DFT results

Formula, System, Method, Remark, "Core-level Mo 3d5/2 binding energy (from the Fermi level, calibrated to one measured line) [eV]", Core-level Mo 3d5/2 binding-energy shift (relative to the substrate's own line) [eV]
clean Mo(110) surface, "surface Mo atom (bonded to 10 Mo, and to 2 C of the adsorbate; level with the adsorbate-free surface's top heavy atom; one of 2 alike) beside reacted C2H4 (split into C2H2 (on Mo) and 2 × H (on Mo)), adsorbed at a surface density of 0.89 × 10¹⁴ per cm²", PBEsol ΔSCF on r²SCAN+rVV10 geometries, other products may be lower, 227.72, -0.18